| formula | symmetry | case | theory | remark | result |
|---|---|---|---|---|---|
| GePN3 | P21 | temperature: 300, mass of: Ge, mass: 118.7 | Boltzmann equation in the hybrid HSE06, with Ge's mass set to 118.7 | - | mean lattice thermal conductivity at 300 K by the Boltzmann equation in HSE06, with one element's mass changed 51.41 W/(m K); lattice thermal conductivity in its best direction at 300 K by the Boltzmann equation in HSE06, with one element's mass changed 59.15 W/(m K); lattice thermal conductivity in its worst direction at 300 K by the Boltzmann equation in HSE06, with one element's mass changed 43.90 W/(m K); ratio of the best direction's lattice thermal conductivity to the worst's at 300 K by the Boltzmann equation in HSE06, with one element's mass changed 1.35; mean lattice thermal conductivity with one isotope of each element at 300 K by the Boltzmann equation in HSE06, with one element's mass changed 56.37 W/(m K); mean width of the phonons, as a share of their frequency, at 300 K by the Boltzmann equation in HSE06, with one element's mass changed 0.49 % |
| alpha-strontium metasilicate | - | temperature: 300, mass of: Sr, mass: 40.1 | Boltzmann equation in the hybrid HSE06, with Sr's mass set to 40.1 | - | mean lattice thermal conductivity at 300 K by the Boltzmann equation in HSE06, with one element's mass changed 2.81 W/(m K); lattice thermal conductivity in its best direction at 300 K by the Boltzmann equation in HSE06, with one element's mass changed 3.42 W/(m K); lattice thermal conductivity in its worst direction at 300 K by the Boltzmann equation in HSE06, with one element's mass changed 2.49 W/(m K); ratio of the best direction's lattice thermal conductivity to the worst's at 300 K by the Boltzmann equation in HSE06, with one element's mass changed 1.37; mean lattice thermal conductivity with one isotope of each element at 300 K by the Boltzmann equation in HSE06, with one element's mass changed 2.82 W/(m K); mean width of the phonons, as a share of their frequency, at 300 K by the Boltzmann equation in HSE06, with one element's mass changed 2.78 % |
| monoclinic Cu2CdSnTe2S2 | C2 | temperature: 300, mass of: S, mass: 127.6 | Boltzmann equation in the hybrid HSE06, with S's mass set to 127.6 | - | mean lattice thermal conductivity at 300 K by the Boltzmann equation in HSE06, with one element's mass changed 3.61 W/(m K); lattice thermal conductivity in its best direction at 300 K by the Boltzmann equation in HSE06, with one element's mass changed 3.93 W/(m K); lattice thermal conductivity in its worst direction at 300 K by the Boltzmann equation in HSE06, with one element's mass changed 3.29 W/(m K); ratio of the best direction's lattice thermal conductivity to the worst's at 300 K by the Boltzmann equation in HSE06, with one element's mass changed 1.19; mean lattice thermal conductivity with one isotope of each element at 300 K by the Boltzmann equation in HSE06, with one element's mass changed 3.64 W/(m K); mean width of the phonons, as a share of their frequency, at 300 K by the Boltzmann equation in HSE06, with one element's mass changed 2.32 % |
| monoclinic In4SnO8 | C2/m | temperature: 300, mass of: In, mass: 27.0 | Boltzmann equation in the hybrid HSE06, with In's mass set to 27 | - | mean lattice thermal conductivity at 300 K by the Boltzmann equation in HSE06, with one element's mass changed 11.36 W/(m K); lattice thermal conductivity in its best direction at 300 K by the Boltzmann equation in HSE06, with one element's mass changed 19.68 W/(m K); lattice thermal conductivity in its worst direction at 300 K by the Boltzmann equation in HSE06, with one element's mass changed 6.32 W/(m K); ratio of the best direction's lattice thermal conductivity to the worst's at 300 K by the Boltzmann equation in HSE06, with one element's mass changed 3.11; mean lattice thermal conductivity with one isotope of each element at 300 K by the Boltzmann equation in HSE06, with one element's mass changed 11.43 W/(m K); mean width of the phonons, as a share of their frequency, at 300 K by the Boltzmann equation in HSE06, with one element's mass changed 1.47 % |
| La2BeO4 | Pnma | temperature: 300, grain: 20, mass of: La, mass: 88.9 | Boltzmann equation in the hybrid HSE06, with La's mass set to 88.9 | - | mean lattice thermal conductivity at 300 K by the Boltzmann equation in HSE06, with one element's mass changed 4.17 W/(m K); lattice thermal conductivity in its best direction at 300 K by the Boltzmann equation in HSE06, with one element's mass changed 6.03 W/(m K); lattice thermal conductivity in its worst direction at 300 K by the Boltzmann equation in HSE06, with one element's mass changed 3.20 W/(m K); ratio of the best direction's lattice thermal conductivity to the worst's at 300 K by the Boltzmann equation in HSE06, with one element's mass changed 1.88; mean lattice thermal conductivity with one isotope of each element at 300 K by the Boltzmann equation in HSE06, with one element's mass changed 4.18 W/(m K); mean width of the phonons, as a share of their frequency, at 300 K by the Boltzmann equation in HSE06, with one element's mass changed 2.50 % |
| stannite CuZn2InS4 | - | temperature: 300, mass of: Zn, mass: 200.6 | Boltzmann equation in the hybrid HSE06, with Zn's mass set to 200.6 | - | mean lattice thermal conductivity at 300 K by the Boltzmann equation in HSE06, with one element's mass changed 11.31 W/(m K); lattice thermal conductivity in its best direction at 300 K by the Boltzmann equation in HSE06, with one element's mass changed 11.49 W/(m K); lattice thermal conductivity in its worst direction at 300 K by the Boltzmann equation in HSE06, with one element's mass changed 10.93 W/(m K); ratio of the best direction's lattice thermal conductivity to the worst's at 300 K by the Boltzmann equation in HSE06, with one element's mass changed 1.05; mean lattice thermal conductivity with one isotope of each element at 300 K by the Boltzmann equation in HSE06, with one element's mass changed 11.88 W/(m K); mean width of the phonons, as a share of their frequency, at 300 K by the Boltzmann equation in HSE06, with one element's mass changed 1.50 % |
| monoclinic Ca3MnO4 | C2/m | temperature: 300, mass of: Mn, mass: 40.1 | Boltzmann equation in the hybrid HSE06, with Mn's mass set to 40.1 | without scattering by spins | mean lattice thermal conductivity at 300 K by the Boltzmann equation in HSE06, with one element's mass changed 4.92 W/(m K); lattice thermal conductivity in its best direction at 300 K by the Boltzmann equation in HSE06, with one element's mass changed 5.78 W/(m K); lattice thermal conductivity in its worst direction at 300 K by the Boltzmann equation in HSE06, with one element's mass changed 4.42 W/(m K); ratio of the best direction's lattice thermal conductivity to the worst's at 300 K by the Boltzmann equation in HSE06, with one element's mass changed 1.31; mean lattice thermal conductivity with one isotope of each element at 300 K by the Boltzmann equation in HSE06, with one element's mass changed 4.96 W/(m K); lattice thermal conductivity along a at 300 K by the Boltzmann equation in HSE06, with one element's mass changed 4.57 W/(m K) |
| rhombohedral Y6TeO12 | R-3 | temperature: 300, mass of: Te, mass: 96.0 | Boltzmann equation in the hybrid HSE06, with Te's mass set to 96 | - | mean lattice thermal conductivity at 300 K by the Boltzmann equation in HSE06, with one element's mass changed 5.74 W/(m K); lattice thermal conductivity in its best direction at 300 K by the Boltzmann equation in HSE06, with one element's mass changed 6.68 W/(m K); lattice thermal conductivity in its worst direction at 300 K by the Boltzmann equation in HSE06, with one element's mass changed 5.27 W/(m K); ratio of the best direction's lattice thermal conductivity to the worst's at 300 K by the Boltzmann equation in HSE06, with one element's mass changed 1.27; mean lattice thermal conductivity with one isotope of each element at 300 K by the Boltzmann equation in HSE06, with one element's mass changed 5.74 W/(m K); mean width of the phonons, as a share of their frequency, at 300 K by the Boltzmann equation in HSE06, with one element's mass changed 1.75 % |
| tetragonal BaTa4O6 | P4/mmm | temperature: 300, mass of: O, mass: 32.0 | Boltzmann equation in the hybrid HSE06, with O's mass set to 32 | without scattering by electrons; metallic, and in good metals electrons carry most of the heat; the lattice part leaves out scattering by electrons, so may be too high | mean lattice thermal conductivity at 300 K by the Boltzmann equation in HSE06, with one element's mass changed 10.23 W/(m K); lattice thermal conductivity in its best direction at 300 K by the Boltzmann equation in HSE06, with one element's mass changed 12.37 W/(m K); lattice thermal conductivity in its worst direction at 300 K by the Boltzmann equation in HSE06, with one element's mass changed 5.94 W/(m K); ratio of the best direction's lattice thermal conductivity to the worst's at 300 K by the Boltzmann equation in HSE06, with one element's mass changed 2.08; mean lattice thermal conductivity with one isotope of each element at 300 K by the Boltzmann equation in HSE06, with one element's mass changed 10.31 W/(m K); lattice thermal conductivity along a at 300 K by the Boltzmann equation in HSE06, with one element's mass changed 12.37 W/(m K) |
| MgSnP2 | I-42d | temperature: 300, mass of: Mg, mass: 118.7 | Boltzmann equation in the hybrid HSE06, with Mg's mass set to 118.7 | - | mean lattice thermal conductivity at 300 K by the Boltzmann equation in HSE06, with one element's mass changed 25.05 W/(m K); lattice thermal conductivity in its best direction at 300 K by the Boltzmann equation in HSE06, with one element's mass changed 26.70 W/(m K); lattice thermal conductivity in its worst direction at 300 K by the Boltzmann equation in HSE06, with one element's mass changed 24.23 W/(m K); ratio of the best direction's lattice thermal conductivity to the worst's at 300 K by the Boltzmann equation in HSE06, with one element's mass changed 1.10; mean lattice thermal conductivity with one isotope of each element at 300 K by the Boltzmann equation in HSE06, with one element's mass changed 27.83 W/(m K); mean width of the phonons, as a share of their frequency, at 300 K by the Boltzmann equation in HSE06, with one element's mass changed 0.38 % |
| cubic Sr2Ta2O7 (strontium pyrotantalate) | Fd-3m | temperature: 300, mass of: Sr, mass: 40.1 | Boltzmann equation in the hybrid HSE06, with Sr's mass set to 40.1 | - | mean lattice thermal conductivity at 300 K by the Boltzmann equation in HSE06, with one element's mass changed 4.64 W/(m K); lattice thermal conductivity in its best direction at 300 K by the Boltzmann equation in HSE06, with one element's mass changed 4.64 W/(m K); lattice thermal conductivity in its worst direction at 300 K by the Boltzmann equation in HSE06, with one element's mass changed 4.64 W/(m K); ratio of the best direction's lattice thermal conductivity to the worst's at 300 K by the Boltzmann equation in HSE06, with one element's mass changed 1.00; mean lattice thermal conductivity with one isotope of each element at 300 K by the Boltzmann equation in HSE06, with one element's mass changed 4.65 W/(m K); mean width of the phonons, as a share of their frequency, at 300 K by the Boltzmann equation in HSE06, with one element's mass changed 2.70 % |
| gamma-magnesium orthogermanate | - | temperature: 300, mass of: Ge, mass: 28.1 | Boltzmann equation in the hybrid HSE06, with Ge's mass set to 28.1 | - | mean lattice thermal conductivity at 300 K by the Boltzmann equation in HSE06, with one element's mass changed 38.50 W/(m K); lattice thermal conductivity in its best direction at 300 K by the Boltzmann equation in HSE06, with one element's mass changed 38.50 W/(m K); lattice thermal conductivity in its worst direction at 300 K by the Boltzmann equation in HSE06, with one element's mass changed 38.50 W/(m K); ratio of the best direction's lattice thermal conductivity to the worst's at 300 K by the Boltzmann equation in HSE06, with one element's mass changed 1.00; mean lattice thermal conductivity with one isotope of each element at 300 K by the Boltzmann equation in HSE06, with one element's mass changed 40.22 W/(m K); mean width of the phonons, as a share of their frequency, at 300 K by the Boltzmann equation in HSE06, with one element's mass changed 0.81 % |
| cubic zinc monosulfide | - | temperature: 300, mass of: S, mass: 16.0 | Boltzmann equation in the hybrid HSE06, with S's mass set to 16 | - | mean lattice thermal conductivity at 300 K by the Boltzmann equation in HSE06, with one element's mass changed 41.69 W/(m K); lattice thermal conductivity in its best direction at 300 K by the Boltzmann equation in HSE06, with one element's mass changed 41.69 W/(m K); lattice thermal conductivity in its worst direction at 300 K by the Boltzmann equation in HSE06, with one element's mass changed 41.69 W/(m K); ratio of the best direction's lattice thermal conductivity to the worst's at 300 K by the Boltzmann equation in HSE06, with one element's mass changed 1.00; mean lattice thermal conductivity with one isotope of each element at 300 K by the Boltzmann equation in HSE06, with one element's mass changed 47.80 W/(m K); mean width of the phonons, as a share of their frequency, at 300 K by the Boltzmann equation in HSE06, with one element's mass changed 0.62 % |
| monoclinic Ba3Ca2Si2N6 | C2/c | temperature: 300, mass of: Ba, mass: 40.1 | Boltzmann equation in the hybrid HSE06, with Ba's mass set to 40.1 | - | mean lattice thermal conductivity at 300 K by the Boltzmann equation in HSE06, with one element's mass changed 3.57 W/(m K); lattice thermal conductivity in its best direction at 300 K by the Boltzmann equation in HSE06, with one element's mass changed 4.47 W/(m K); lattice thermal conductivity in its worst direction at 300 K by the Boltzmann equation in HSE06, with one element's mass changed 3.08 W/(m K); ratio of the best direction's lattice thermal conductivity to the worst's at 300 K by the Boltzmann equation in HSE06, with one element's mass changed 1.45; mean lattice thermal conductivity with one isotope of each element at 300 K by the Boltzmann equation in HSE06, with one element's mass changed 3.59 W/(m K); mean width of the phonons, as a share of their frequency, at 300 K by the Boltzmann equation in HSE06, with one element's mass changed 1.66 % |
| MgHg4Te5 | I-4 | temperature: 300, grain: 20, mass of: Mg, mass: 200.6 | Boltzmann equation in the hybrid HSE06, with Mg's mass set to 200.6 | - | mean lattice thermal conductivity at 300 K by the Boltzmann equation in HSE06, with one element's mass changed 1.30 W/(m K); lattice thermal conductivity in its best direction at 300 K by the Boltzmann equation in HSE06, with one element's mass changed 1.33 W/(m K); lattice thermal conductivity in its worst direction at 300 K by the Boltzmann equation in HSE06, with one element's mass changed 1.25 W/(m K); ratio of the best direction's lattice thermal conductivity to the worst's at 300 K by the Boltzmann equation in HSE06, with one element's mass changed 1.07; mean lattice thermal conductivity with one isotope of each element at 300 K by the Boltzmann equation in HSE06, with one element's mass changed 1.31 W/(m K); mean width of the phonons, as a share of their frequency, at 300 K by the Boltzmann equation in HSE06, with one element's mass changed 4.55 % |